HSE06 predicts that a neutral H interstitial in Au4Al3 (I4/mmm) (35-atom cell, from the pure elements) (remark: doubtful: it includes the strain energy of another functional's geometry) has a formation energy of 1.17 eV.
MVS predicts that the (11-20) surface of Ca2RhAl (R3m) (6.3 Å film) has a work function of 3.17 eV.
RS-DDH gives the neutral V_{I} defect (site 2 of 2) in SnI₂O₆F₂ (P2₁) (cell size N_atoms = 44) a calculated gap between filled and empty levels of 4.299 eV, a net spin moment of the cell of 1 μB and a largest spin moment on one atom of 0.351 μB.
MS0 predicts that Hg₄Zn₃Cd₃S₆Te₄ (Cm) (remark: doubtful: it includes the strain energy of another functional's geometry) has a formation energy of -0.39 eV/atom.
r2SCAN predicts that Ti₄Fe₃Pd (P4/mmm) (remark: doubtful) has a lattice constant a of 4.289 Å and a lattice constant c of 6.099 Å.
r²SCAN+D3(BJ) gives TaWMo₃S₁₀ (Cm) a density of states within about 0.4 eV of the Fermi level of 0.220 states/eV per atom.
rev-vdW-DF2 gives NiSe4S2F2 (Cm) (remark: doubtful) a lattice constant c of 4.077 Å.
TM predicts that the neutral Ag_{Cd} defect in CeAgCd₂ (Fm3̄m) (cell size N_atoms = 32) has a density of states within about 0.4 eV of the Fermi level of 1.040 states/eV per atom, a spin polarisation near the Fermi level of 46.07 %, a net spin moment of the cell of 8.303 μB and a largest spin moment on one atom of 0.901 μB.
TM gives a freestanding sheet of Pt₃Se₄Te₂ (remark: doubtful) an electron affinity of 3.97 eV.
r²SCAN+SOC predicts that a neutral Bi-on-Sb antisite in Sc2SbBi (R-3m) (28-atom cell, from the pure elements) has a formation energy of 0.62 eV.
r²SCAN+rVV10 predicts that WMo₃S₆Te₂ (P6̄m2) has a lattice constant a of 3.253 Å and a lattice constant c of 25.84 Å.
optPBE-vdW gives the Bi_{As} defect (site 1 of 2) in Sc₄As₃Te (P6₃/mmc) (x_Bi = 4.17%) a density of states within about 0.4 eV of the Fermi level of 0.326 states/eV per atom.
HSE06 predicts that LaGe(100) (Cmcm) (6.8 Å thick) (remark: doubtful: it includes the strain energy of another functional's geometry) has a surface energy of 1.31 J/m2.
LDA gives the (100) surface of V2In (I4/mmm) (7.9 Å film) a work function of 3.87 eV.
r2SCAN gives the neutral Pd_{Sn} defect (site 2 of 2) in TiPd₁₂Sn₃ (P4/mmm) (relative to the pure elements, supercell of 32 atoms) a formation energy of 1.78 eV.
mBEEF gives the neutral V_{Nb} defect (site 4 of 4) in TiNb₄TaC₆ (P1) (cell size N_atoms = 36) a density of states within about 0.4 eV of the Fermi level of 0.290 states/eV per atom.
LDA predicts that the Hg_{Al} defect in MgZnGaAl₂ (I4mm) (site fraction 1/10) (remark: doubtful: it includes the strain energy of another functional's geometry) has a substitution energy of 0.14 eV.
PBEsol gives Ag₄CuIn₃(112̄0) (P3m1) (6.1 Å thick) a density of states within about 0.2 eV of the Fermi level of 0.412 states/eV per atom.
In the lab, bulk W2C (orthorhombic, Pbcn) shows a band gap of 0 eV (metallic, no gap). HSEsol predicts that ε-Fe2N-type W₂C(112̄0) (7.8 Å thick) has a calculated band gap of 0.00 eV.
MACE-MPA-0 (machine-learned potential) gives IrNiCu₄Ag (Cm) an energy of mixing from IrNiCu5 and IrNiAg5 in the Cm structure of 47.88 meV/atom.
In experiments on undoped Bi2Se3 (R-3m), the band gap is 0.3 eV (298 K). vdW-DF-C09 gives Sc substituting for Bi in rhombohedral Bi2Se3 (R-3m) (7.14% Sc) a calculated widest gap near the Fermi level of 0.757 eV and a calculated gap between filled and empty levels of 0.757 eV.
PBEsol+SOC predicts that Mg₃HfMn₂N₆ (C2/m) (remark: not the ground state) has a largest spin moment on one atom of 2.741 μB and a largest orbital moment on one atom, in size of 0.014 μB.
r2SCAN predicts that the neutral Cᵢ defect in Hf₄ZrCN₄ (I4mm) (cell size N_atoms = 50) has a largest shift of a host atom of 1.441 Å.
LAK gives the Re_{W} defect in HfWSi (Pnma) (site fraction 1/8) (remark: doubtful: it includes the strain energy of another functional's geometry) a substitution energy of -0.09 eV.
r2SCAN gives CaPdCuGa₂(100) (I4̄m2) (8.5 Å thick) a surface energy of 1.06 J/m2.
HSE06 gives Ga₃BN₂P₂(112̄0) (P3m1) (5.0 Å thick) a calculated band gap of 1.87 eV.
LDA predicts that Pt substituting for Ir in D019 WIr3 (P63/mmc) (1 in 18) has a density of states within about 0.4 eV of the Fermi level of 0.603 states/eV per atom.
r²SCAN+SOC predicts that the P_{As} defect in IrAs₃ (Im3̄) (site fraction 1/24) has a substitution energy of -0.18 eV.
PBEsol predicts that the Ni_{Ir} defect in Fe₇Ir (P4/mmm) (site fraction 1/4) has a lattice constant a of 4.009 Å, a lattice constant c of 5.688 Å, a mean distance from the doped site to its 8 nearest neighbours of 2.449 Å and a change in volume per atom of -1.271 %.
HSE06 gives AuAl (P4/nmm) a density of states within about 0.2 eV of the Fermi level of 0.247 states/eV per atom and a mean Fermi velocity of 9.630 10⁵ m/s.
TM gives the (110) surface of Ta3Mo2Fe (P4/mmm) (8.9 Å film) a net magnetic moment of 0.14 μB/atom.
r2SCAN predicts that SrCa4Bi2O2 (Pmm2) has a bulk modulus of 53 GPa.